Calculated properties

amorphous oxide of In and Zn in the atomic ratio 1:5, O atom (bonded to 1 In and 3 Zn; 3.26 Å from the defect) at interstitial H (charge +1; as a hydroxyl; nearest metals Zn at 2.4 Å, Zn at 2.5 Å, Zn at 2.5 Å, Zn at 2.6 Å and Zn at 2.6 Å); DFT-r2SCAN (remark: such values missed their lab check; a learned potential made the glass; includes a lasting rearrangement of the glass); C_Q(¹⁷O): -2.94 MHz; asymmetry parameter of the nuclear quadrupole interaction: 0.73
monoclinic HfO₂(1̄11) after fluorination to a coverage of 18.3 F/nm², one impact of a neutral 50 eV Kr atom, incident along the normal, on a line that passes 1.14 Å from F 1.0 Å above the top and 1.30 Å from Hf 0.5 Å below the top, slab at 0 K, depths below the host's highest atom, negative above it; r2SCAN molecular dynamics (remark: one trajectory, not a mean); projectile nearest-neighbour distance after 39.3 fs: 1.86 angstrom; projectile nearest-neighbour distance after 44.7 fs: 1.95 angstrom; projectile nearest-neighbour distance after 97.2 fs: 2.32 angstrom; projectile nearest-neighbour distance after 160.2 fs: 2.54 angstrom; projectile nearest-neighbour distance after 232.2 fs: 3.04 angstrom; projectile nearest-neighbour distance after 274.2 fs: 3.72 angstrom
AlClF₂* on Al-terminated NiAl(100); rev-vdW-DF2; shortest Al-Al bond length at the adsorbate/surface interface: 2.79 angstrom; minimum adsorbate–surface F–Al distance: 1.84 angstrom; length of the Al–Cl bond in the adsorbed state: 2.11 angstrom; length of the Al–F bond in the adsorbed state: 1.87 angstrom
the reactant complex of the gas-phase silylation Ni(tmeda)Cl2 + SiHCl3 → Ni(SiCl3)(tmeda)Cl + HCl, triplet; tmeda: tetramethylethylenediamine; ωB97M-V//ωB97X-D3(BJ) (remark: not checked against measurements); relative enthalpy ΔH at 298 K (isolated reactants taken as zero): -24.7 kJ/mol
MgZn₇Se₈ (F4̄3m, #216), Al at the Mg position (AlMg), an ordered alloy, with the pure elements as reservoirs; rev-vdW-DF2 with HSE06 band edges (remark: not checked against measurements); formation energy (E_F = E_g/2): 0.48 eV; most stable charge state with the Fermi level at midgap: 1 e
clean GaP(001)-2×4 with mixed dimers, reaction Sb(CH3)3(g) → Sb(CH3)2* + CH3* (dissociative adsorption; Sb(CH3)2 goes to the P atom and CH3 to the Ga atom) at the two atoms of one dimer (bare Ga and bare P), 2.36 nm² cell; rev-vdW-DF2//r2SCAN+rVV10 (remark: not checked against measurements); binding energy of the reactant to the surface (negative if bound): -0.83 eV; relative energy of the product (non-interacting reactants taken as zero): -1.05 eV
gas-phase dissociation WO2(OtBu)2 → WO(OtBu)2 + O; B2GP-PLYP-D3(BJ)//ωB97X-D3(BJ) (remark: not checked against measurements); bond dissociation energy D_0: 7.11 eV
hydroxylated α-Al₂O₃(0001) surface with 15.3 bridging OH groups per nm², band of the skeletal bend at CH bonded to two C and Ru (mixed with the antisymmetric Ru-C stretch of CH bonded to two C and Ru; 2 modes per cell) at the reacting site after the step O-H* + RuCp2 → O-Ru(C5H5)* + CpH, 1.4 nm² cell; DFT-PBEsol (remark: not checked against measurements; the product may have lower forms; rough, from few k-points); IR intensity per cell summed over both in-plane directions: 7.4 km/mol
phosphorus impurity at a Σ13 (510)/[001] symmetric tilt grain boundary in face-centered cubic copper, substituting for Cu, 1.02 solute atoms per nm²; r2SCAN + Landauer transport (remark: this method missed its lab check on pure metals' clean boundaries; may not be converged); added area-specific resistance vs. the undoped boundary: 0.092 fΩ m²; RA: 0.204 fΩ m²; average probability of electron reflection: 18.7 %; ballistic Landauer conductance per unit area: 0.9178 ×10¹⁵ S/m²
α-GaN, N-N pair (Nᵢ–Nᵢ), charge 0, C1 symmetry, local vibrational mode: the 5th highest of 7 found about its light atoms, shared by the defect's N and N, in a phonon gap; DFT-r2SCAN (remark: its lab check passed, but had no case like this); change in harmonic vibrational wavenumber upon ¹⁵N labeling of both ¹⁴N atoms in the defect: -8.8 cm^-1; isotopic frequency shift Δν in the harmonic approximation (nitrogen-15 replacing one nearby nitrogen-14): -5.7 cm^-1
the reaction N2* → 2 N* on Ru(10-15) precovered with 8.9 NH per nm², 1.35 nm² cell; rev-vdW-DF2 (remark: not checked against measurements; the layer rearranges into a higher form than its reference, and a lower one may exist); reaction energy relative to isolated adsorbed species, without coadsorbate interactions: -0.12 eV
amorphous oxide of Ga and Zn in the atomic ratio 1:5, Zn atom (bonded to 4 O at 1.95 to 2.05 Å), defect-free, quenched sample 6; r2SCAN with semicore states (remark: such values missed their lab check; a learned potential made the glass); ⁶⁷Zn quadrupole coupling constant (C_Q): -19.5 MHz